Computed values

Compound  Space group  System  Method  Remark  Isotropic ²⁷Al hyperfine coupling a [MHz]  Axial ²⁷Al hyperfine coupling b (A∥ = a + 2b) [MHz]
wurtzite aluminum nitride  P6_3mc  potassium substituting for aluminum, charge -1, spin 1/2, about Cs symmetry, nucleus: Al with 4 N at 1.88 to 1.91 Å, 3.19 Å from the atom with the most spin  HSE  the isotropic part lacks core polarization  1.30  0.72
theta-alumina  -  silicon-silicon pair (Si(Al)–Si(Al)), charge +1, spin 1/2, on the Al site with 4 O at a mean 1.77 Å and the Al site with 4 O at a mean 1.77 Å, about Cs symmetry, nucleus: Al with 6 O at 1.85 to 1.99 Å, 3.28 Å from the atom with the most spin, mean of 2 alike  DD-PBE0 on HSE06 geometries  this charge is never the stable one; the isotropic part lacks core polarization  27.5  1.65